DFT results

ruthenium metal (P6_3/mmc), freestanding (10-10) thin film (t = 2.35 nm), thickness 20 atomic layers, two Ru-terminated surfaces, each cut 0.78 Å above the underlying layer, T = 300 K, I ∥ [0001] by PBEsol on rescaled r2SCAN geometries (remark: not checked against measurements; functionals differ widely on its moments) → ballistic-limit G/W 33.7 G₀/nm, ballistic conductance per unit cross-sectional area 1.12 ×10¹⁵ S/m², per-area ballistic conductance ratio (G/A)/(G/A)_bulk 0.662, electrical conductivity normalized to the bulk value for the same constant relaxation time 0.442, relative contribution of the higher-conductance spin channel to the ballistic conductance 50 %
wurtzite gallium(III) nitride, N self-interstitial (N_i), energetically preferred configuration in each charge state by DD-r2SCAN (remark: not checked against measurements) → V_rel (q = +1, EF = VBM) 12.7 Å³, ΔV_rel (q = +1, EF = EC) 18.7 Å³, ∂E^f/∂ε_biax, (001) plane, tensile ε > 0, q = +1, EF = VBM -289 meV/%, dE_f/dε for uniaxial stress ∥ [100] (ε > 0 in tension, q = +1, EF = E_VBM, min. over orientations) -121 meV/%, max ∂E_form/∂ε for [100] uniaxial stress, tension positive, maximum taken over orientations, charge state q = +1, εF = VBM -50 meV/%
SiO2 on Si0.75Ge0.25(001) strained to Si, Si dangling bond (backed by two Si and one Ge, a model of the Pb1 centre) near the interface, 1.0 Å into the Si0.75Ge0.25 from interface 1, total charge +1, reaction: Si-H + H on an anion → bare Si + H2 by DFT (r2SCAN) (remark: one path at one site in one model; the H2 is bound to the site; the reactants have a lower arrangement; the same calculation in HSE06 missed its lab check) → Ea,fwd 0.22 eV, total-energy change from initial to final state 0.12 eV
InGaZnO4 (amorphous, quench rate = 3 K/ps), O atom (bonded to 1 Ga and 2 Zn; 1.74 Å from the defect) at interstitial H (charge +1; as a hydroxyl; nearest metals In at 2.5 Å, In at 2.7 Å, In at 2.7 Å, Zn at 2.7 Å and Ga at 2.7 Å) by DFT (r2SCAN) (remark: not checked against measurements; a learned potential made the glass; without the cell's charged background, about 0.2 eV higher per unit of positive charge; with the core hole its sign may differ) → initial-state ΔBE(O 1s) vs. the O mean in the defect-free film 0.53 eV, initial-state O 1s core-level binding energy shift relative to the same atom in the defect-free structure 0.45 eV